DFT results

* RuAl(110) (clean surface), surface Ru atom (bonded to H, 6 Al and 4 Ru; level with the adsorbate-free surface's top heavy atom; one of 2 alike) beside reacted SiH3 (split into SiH (on Ru) and 2 × H (on Ru)), surface coverage 1.00 nm⁻²: RPBE ΔSCF on r2SCAN+rVV10 geometries (remark: its lab check passed, but had no case like this; other products may be lower) core-level Ru 3d5/2 binding-energy shift (relative to the substrate's own line) -0.05 eV